First-principles data

Task: estimate the r2SCAN+rVV10 with HSE06 band edges result for P4<sub>1</sub>2<sub>1</sub>2 SiO<sub>2</sub>(001) grown on C2/c Ta<sub>2</sub>O<sub>5</sub>(110), coincidence cell 2.
Answer: hole barrier from SiO<sub>2</sub> into Ta<sub>2</sub>O<sub>5</sub> -1.04 eV and electron barrier from Ta<sub>2</sub>O<sub>5</sub> into SiO<sub>2</sub> 1.83 eV
When the interface of SiO2 with Ta2O5 is measured, the conduction band offset is 3.1 eV (in size, film).

Q: What does r2SCAN+rVV10 with HSE06 band edges give for Cmcm CaSO<sub>4</sub>(100) grown on I4<sub>1</sub>/a NbO<sub>2</sub>(100)?
A: The hole barrier from CaSO<sub>4</sub> into NbO<sub>2</sub> is -3.95 eV and the electron barrier from NbO<sub>2</sub> into CaSO<sub>4</sub> is 2.75 eV.

Q: What does r2SCAN+rVV10 with HSE06 band edges give for P-3m1 HfSe<sub>2</sub>(0001) grown on Cmcm Ta<sub>3</sub>N<sub>5</sub>(001)?
A: The hole barrier from HfSe<sub>2</sub> into Ta<sub>3</sub>N<sub>5</sub> is -0.660 eV and the electron barrier from Ta<sub>3</sub>N<sub>5</sub> into HfSe<sub>2</sub> is -1.90 eV.

Q: What does r2SCAN+rVV10 with HSE06 band edges give for C2/c Nb<sub>2</sub>O<sub>5</sub>(100) grown on Pnma LaGaO<sub>3</sub>(110)?
A: The hole barrier from Nb<sub>2</sub>O<sub>5</sub> into LaGaO<sub>3</sub> is 0.402 eV and the electron barrier from LaGaO<sub>3</sub> into Nb<sub>2</sub>O<sub>5</sub> is -0.995 eV.

Task: estimate the r2SCAN+rVV10 with HSE06 band edges result for P-3m1 CaMg<sub>2</sub>Sb<sub>2</sub>(0001) grown on F-43m SiGe(110), coincidence cell 2.
Answer: hole barrier from CaMg<sub>2</sub>Sb<sub>2</sub> into SiGe -0.167 eV and electron barrier from SiGe into CaMg<sub>2</sub>Sb<sub>2</sub> -0.000721 eV

Task: estimate the r2SCAN+rVV10 with HSE06 band edges result for P4<sub>2</sub>/mnm FeGa<sub>3</sub>(001) grown on I4/mcm KN<sub>3</sub>(001).
Answer: hole barrier from FeGa<sub>3</sub> into KN<sub>3</sub> 2.86 eV and electron barrier from KN<sub>3</sub> into FeGa<sub>3</sub> -1.74 eV

Task: estimate the r2SCAN+rVV10 with HSE06 band edges result for Pm-3m RbCaF3(100) on R-3m SnSb2Te4(0001).
Answer: hole barrier from RbCaF<sub>3</sub> into SnSb<sub>2</sub>Te<sub>4</sub> -3.59 eV and electron barrier from SnSb<sub>2</sub>Te<sub>4</sub> into RbCaF<sub>3</sub> 4.91 eV

Q: What does r2SCAN+rVV10 with HSE06 band edges give for P4<sub>2</sub>/mnm SnO<sub>2</sub>(100) grown on Fd-3m Ge(110)?
A: The hole barrier from SnO<sub>2</sub> into Ge is -3.31 eV and the electron barrier from Ge into SnO<sub>2</sub> is -1.13 eV.

Task: estimate the r2SCAN+rVV10 with HSE06 band edges result for F-43m CdSe(110) on Pnma MoO3(100), fit 2.
Answer: hole barrier from CdSe into MoO<sub>3</sub> 2.76 eV and electron barrier from MoO<sub>3</sub> into CdSe 0.942 eV

Q: What does r2SCAN+rVV10 with HSE06 band edges give for F-43m CdSe(100) grown on Fd-3m Si(100)?
A: The hole barrier from CdSe into Si is -0.712 eV and the electron barrier from Si into CdSe is -0.437 eV.
In the lab, the interface of Si with CdSe shows a valence band offset of 1.2 eV (Si's edge is the higher, photoemission) and a conduction band offset of 0.57 eV (Si's edge is the higher, amorphous Si on cleaved CdSe, staggered gaps, photoemission).

Q: What does r2SCAN+rVV10 with HSE06 band edges give for Fm-3m PbSe(100) grown on F-43m DyNiSb(110), coincidence cell 3 (remark: 4f levels left out)?
A: The hole barrier from PbSe into DyNiSb is -0.472 eV and the electron barrier from DyNiSb into PbSe is -0.593 eV.

Q: What does r2SCAN+rVV10 with HSE06 band edges give for F-43m BeTe(110) on Fm-3m MgO(100)?
A: The hole barrier from BeTe into MgO is 0.711 eV and the electron barrier from MgO into BeTe is -3.60 eV.